Calculated properties

ScLaBaO$_4$ (I4mm, tetragonal) / r²SCAN / ordinary refractive index 2.092 / n (E ∥ c) 2.150